## La17YBi6O36 (space group P1)
r²SCAN with spin-orbit coupling results
r²SCAN band gap including spin–orbit coupling: 2.81 eV

## Al4BaO7 (space group No. 62)
DFT-r2SCAN results
mean atomic volume: 14 A^3/atom

## Zr3GaN2 (space group No. 194), neutral N vacancy
DFT-r2SCAN results
vacancy-induced Δμ_tot: 0.00 μB

## CdCu2GeSe2S2 (space group No. 5)
DFT-HSE06 results
hole Fermi surface complexity factor (HSE06): 1.3
HSE06 hole effective mass along the lightest direction: 0.43 mₑ
HSE06 hole effective mass along the heaviest direction: 1.31 mₑ
smallest HSE06-calculated vertical energy distance from the hole band to the next band near the VB edge: 0.04 eV
assured p-type complexity factor at the HSE06 level: 1.3
assured HSE06 hole DOS effective mass: 0.79 mₑ

## Pd20Sb7 (space group No. 148)
r²SCAN+rVV10 results
magnetization M: 0.0 μB/atom

## ScB3O6 (space group No. 5)
DFT-r2SCAN results
self-trapped hole level depth: 2.47 eV
self-trapping energy E_ST of a hole: 0.945 eV

## MoIrNbS7 (space group No. 12), no spin
r²SCAN+D4 results
crystal density: 5.47 g cm⁻³
D(E_F): 0.207 per eV per atom

## Ir5Mn (space group No. 65), elements: metals
DFT-r2SCAN results
minimum site-exchange energy of two unlike atoms: 0.09 eV

## Ga2ZnZr(212) slab (space group No. 123)
DFT-r2SCAN results
surface energy: 1.5 J m⁻²

## InZnON (space group No. 29)
r²SCAN+rVV10 results
mean atomic volume: 14 A^3/atom

## V2Bi4O11 (space group No. 14)
DFT-r2SCAN results
crystal density: 7.53 g cm⁻³
E_coh: 4.81 eV/atom

## Al6Fe5 (space group No. 71)
DFT-r2SCAN results
magnetization M: 0.0 μB/atom

## Cd7ZrSb16(100) slab (space group No. 5)
DFT-r2SCAN results
surface energy: 0.3 J m⁻²

## MnRuAs2 (space group Pmn21)
DFT-r2SCAN results
K_0: 118 GPa

## Cd2ZnSe3 (space group Imm2), (010) surface
r²SCAN+rVV10 results
surface energy: 0.5 J m⁻²

## TiRh8Ga7F48 (space group No. 148)
r²SCAN0 results
crystal density: 5.06 g cm⁻³
energy above the convex hull of competing phases: 16 meV per atom

## NiPdSi (space group P-62m)
DFT-r2SCAN results
modulus of elasticity in shear: 71 GPa
Young's modulus: 191 GPa

## Ta3Si2N (space group No. 213)
DFT-r2SCAN results
mean atomic volume: 14 A^3/atom

## Y5Sb3(10-10) slab (space group No. 193)
r²SCAN+rVV10 results
surface energy: 1.1 J m⁻²

## CuLa4O7 (space group No. 12)
r²SCAN+rVV10 results
magnetization M: 0.0 μB/atom

## ZnRu4P2 (space group No. 139)
DFT-r2SCAN results
E_form: -0.3 eV/atom

## Hf3UN4 (space group No. 166)
DFT-r2SCAN results
mean atomic volume: 12 A^3/atom

## Al2Rb2Sb2O7 (space group No. 164)
DFT-r2SCAN results
magnetization M: 0.0 μB/atom

## CrScTeO6 (space group No. 163), neutral O vacancy
DFT-r2SCAN results
vacancy-induced Δμ_tot: 0.00 μB